Simulation summary

| compound | symmetry | functional | incompressibility [GPa] |
|---|---|---|---|
| Pb4SnS5 | R-3m | DFT-r2SCAN | 58 |
| ZnInAsSe | R3m | DFT-r2SCAN | 59 |
| AcAlO3 | Pm-3m | DFT-r2SCAN | 203 |
| Rh4Si3As | Pm | DFT-r2SCAN | 198 |
| Pd7Se2 | P2_1/c | DFT-r2SCAN | 145 |
| Na3Y3(BO3)4 | P6_3mc | r²SCAN+rVV10 | 82 |
| Mg2TeSe | R3m | r²SCAN+rVV10 | 43 |
| Na4Zn3S5 | Pnma | DFT-r2SCAN | 46 |